First-principles data

crystal & symmetry & system & theory & remark & result \\
\hline
ordered Ga0.2Al0.8P & Imm2 & point defect Al_Ga, under the most favorable growth conditions for the defect & r2SCAN with HSE06 band edges & - & defect formation energy of the 0 charge state for E_F at the valence band edge -0.03 eV \\
wurtzite AlN & - & V_N–H_i & PBE0 & the atom fills the vacancy & charge-state transition level (2+/0) referenced to the VBM 3.56 eV \\